DFT results

| compound | space group | system | functional | CBM depth below vacuum [eV] |
|---|---|---|---|---|
| ScMnAsO | P4/nmm | (102) surface, ending in MnO over As, from the bulk band edges | HSE | 3.75 |